Calculated properties

We ran r²SCAN on Fe2Ta3Si in #12 and found that its density ρ is 13.08 g/cc, its signed distance to the hull of all other phases (positive above) is 21 meV per atom, its crystal binding energy relative to isolated atoms is 6.65 eV atom⁻¹ and its total DOS at the Fermi energy is 0.50 per eV per atom. When SnHg2Cu2O5 in #15 is calculated with r2SCAN+rVV10, the density ρ is 8.80 g/cc, the signed distance to the hull of all other phases (positive above) is 59 meV per atom and the crystal binding energy relative to isolated atoms is 3.68 eV atom⁻¹. When Au2PtHfSr in #59 is calculated with r²SCAN, the density ρ is 12.26 g/cc, the signed distance to the hull of all other phases (positive above) is 150 meV per atom, the crystal binding energy relative to isolated atoms is 4.95 eV atom⁻¹ and the total DOS at the Fermi energy is 0.41 per eV per atom. We ran r²SCAN on SnTi2 in #194 and found that its density ρ is 6.52 g/cc, its signed distance to the hull of all other phases (positive above) is 13 meV per atom, its crystal binding energy relative to isolated atoms is 4.58 eV atom⁻¹ and its total DOS at the Fermi energy is 0.26 per eV per atom. When Cu2TaSrAs3 in #17 is calculated with r²SCAN, the density ρ is 6.90 g/cc, the signed distance to the hull of all other phases (positive above) is 76 meV per atom, the crystal binding energy relative to isolated atoms is 4.29 eV atom⁻¹ and the total DOS at the Fermi energy is 0.08 per eV per atom. We ran r²SCAN on Sc2SrO2 in #4 and found that its density ρ is 3.42 g/cc, its signed distance to the hull of all other phases (positive above) is 50 meV per atom, its crystal binding energy relative to isolated atoms is 5.63 eV atom⁻¹ and its total DOS at the Fermi energy is 0.29 per eV per atom. When La3Ca2Ge5 in #2 is calculated with r²SCAN, the density ρ is 5.37 g/cc, the crystal binding energy relative to isolated atoms is 4.38 eV atom⁻¹ and the total DOS at the Fermi energy is 0.373 per eV per atom. When Cu4BaN2 in #12 is calculated with r²SCAN, the density ρ is 6.94 g/cc, the signed distance to the hull of all other phases (positive above) is 110 meV per atom, the crystal binding energy relative to isolated atoms is 4.07 eV atom⁻¹ and the total DOS at the Fermi energy is 0.28 per eV per atom. When CsCl-type BeCo is calculated with r²SCAN, the density ρ is 6.62 g/cc, the crystal binding energy relative to isolated atoms is 4.44 eV atom⁻¹ and the total DOS at the Fermi energy is 0.848 per eV per atom. Measurements on it find a density of 6.307 g/cm³ (X-ray density). We ran r²SCAN on Ru2Mg2O7 in #98 and found that its density ρ is 4.93 g/cc, its signed distance to the hull of all other phases (positive above) is 116 meV per atom and its crystal binding energy relative to isolated atoms is 4.94 eV atom⁻¹. We ran r²SCAN on GaMn2TiC2 in #194 and found that its density ρ is 6.34 g/cc, its signed distance to the hull of all other phases (positive above) is -1 meV per atom, its crystal binding energy relative to isolated atoms is 5.31 eV atom⁻¹ and its total DOS at the Fermi energy is 0.40 per eV per atom. We ran r²SCAN on BeOsKH7 in #150 (spin-paired calculation) and found that its density ρ is 3.85 g/cc and its crystal binding energy relative to isolated atoms is 3.10 eV atom⁻¹. When BPF6 in Pmmn is calculated with r2SCAN+rVV10, the density ρ is 2.35 g/cc, the signed distance to the hull of all other phases (positive above) is 100 meV per atom and the crystal binding energy relative to isolated atoms is 4.58 eV atom⁻¹. When ordered GeSe0.8S0.2 in #62 is calculated with r2SCAN+rVV10, the density ρ is 5.10 g/cc, the signed distance to the hull of all other phases (positive above) is 29 meV per atom and the crystal binding energy relative to isolated atoms is 3.64 eV atom⁻¹. When Nb5S8 in #149 is calculated with r2SCAN+rVV10, the density ρ is 4.98 g/cc, the signed distance to the hull of all other phases (positive above) is 12 meV per atom, the crystal binding energy relative to isolated atoms is 5.83 eV atom⁻¹ and the total DOS at the Fermi energy is 0.28 per eV per atom. We ran r²SCAN on Cu2SiO4 in #13 and found that its density ρ is 5.04 g/cc and its crystal binding energy relative to isolated atoms is 5.05 eV atom⁻¹. We ran r2SCAN+rVV10 on InPt3As5 in #160 and found that its density ρ is 9.72 g/cc, its signed distance to the hull of all other phases (positive above) is 313 meV per atom, its crystal binding energy relative to isolated atoms is 4.32 eV atom⁻¹ and its total DOS at the Fermi energy is 0.38 per eV per atom. When HfCdMgLi2O5 in #8 is calculated with r²SCAN, the density ρ is 6.53 g/cc, the signed distance to the hull of all other phases (positive above) is 50 meV per atom and the crystal binding energy relative to isolated atoms is 5.25 eV atom⁻¹. When Ge3S5 in #15 is calculated with r2SCAN+rVV10, the density ρ is 3.21 g/cc, the signed distance to the hull of all other phases (positive above) is 23 meV per atom and the crystal binding energy relative to isolated atoms is 3.80 eV atom⁻¹. We ran r²SCAN on Al2Na2K3RbH12 in #129 and found that its density ρ is 1.97 g/cc, its signed distance to the hull of all other phases (positive above) is 1 meV per atom and its crystal binding energy relative to isolated atoms is 2.37 eV atom⁻¹. We ran r²SCAN on WVSi2 in #6 and found that its density ρ is 8.93 g/cc, its signed distance to the hull of all other phases (positive above) is 67 meV per atom, its crystal binding energy relative to isolated atoms is 5.86 eV atom⁻¹ and its total DOS at the Fermi energy is 0.52 per eV per atom. We ran r2SCAN+rVV10 on WOSe in #156 and found that its density ρ is 9.43 g/cc, its signed distance to the hull of all other phases (positive above) is 243 meV per atom and its crystal binding energy relative to isolated atoms is 5.79 eV atom⁻¹. When NiBaTe3 in #11 is calculated with r²SCAN, the density ρ is 5.99 g/cc, the signed distance to the hull of all other phases (positive above) is 34 meV per atom, the crystal binding energy relative to isolated atoms is 3.65 eV atom⁻¹ and the total DOS at the Fermi energy is 0.36 per eV per atom. When NiSc2Se5 in C2/m is calculated with r2SCAN+rVV10, the density ρ is 4.80 g/cc, the signed distance to the hull of all other phases (positive above) is 171 meV per atom, the crystal binding energy relative to isolated atoms is 4.55 eV atom⁻¹ and the total DOS at the Fermi energy is 0.06 per eV per atom. When WO3 in Fd-3m is calculated with r2SCAN+U, the density ρ is 5.72 g/cc and the signed distance to the hull of all other phases (positive above) is 46 meV per atom. As measured, WO3 (monoclinic, P21/c) has a density of 7.2 g/cm³. We ran r2SCAN+U on Fe4Si5O44P11 in #1 and found that its density ρ is 2.95 g/cc and its signed distance to the hull of all other phases (positive above) is 28 meV per atom. We ran r²SCAN on Cu2MgCaAs2 in #11 and found that its density ρ is 5.30 g/cc, its signed distance to the hull of all other phases (positive above) is 42 meV per atom and its crystal binding energy relative to isolated atoms is 3.57 eV atom⁻¹. We ran r²SCAN on MoSr3LiO6 in #15 and found that its density ρ is 5.05 g/cc, its signed distance to the hull of all other phases (positive above) is -6 meV per atom and its crystal binding energy relative to isolated atoms is 5.43 eV atom⁻¹. When Mo2AlFeNa2O10 in #187 is calculated with r²SCAN, the density ρ is 3.81 g/cc, the signed distance to the hull of all other phases (positive above) is 82 meV per atom and the crystal binding energy relative to isolated atoms is 5.34 eV atom⁻¹. We ran r2SCAN+rVV10 on GaIrFe in #44 and found that its density ρ is 13.05 g/cc, its signed distance to the hull of all other phases (positive above) is 135 meV per atom, its crystal binding energy relative to isolated atoms is 5.41 eV atom⁻¹ and its total DOS at the Fermi energy is 0.48 per eV per atom. When CaAl2O4 in P21/c is calculated with r²SCAN, the density ρ is 3.00 g/cc, the signed distance to the hull of all other phases (positive above) is 10 meV per atom and the crystal binding energy relative to isolated atoms is 6.26 eV atom⁻¹. As measured, CaAl2O4 (P21/c) has a density of 2.98 g/cm³ (monoclinic, 298 K). We ran r²SCAN on Mn2NbHf in #225 (spin-paired calculation) and found that its density ρ is 10.70 g/cc, its crystal binding energy relative to isolated atoms is 4.77 eV atom⁻¹ and its total DOS at the Fermi energy is 1.057 per eV per atom.